Simulation summary

Calculations on trigonal Ti3IrCo2 [P-3m1, No. 164] with SevenNet-0 (machine-learned potential) yield a lowest optical-branch frequency at the BZ center (negative for an imaginary mode) of -58.39 cm⁻¹.
Calculations on the (001) surface of In2GaAlSe6 [C2/c] (7.9 Å film) with HISS yield a CBM depth below vacuum of 4.06 eV.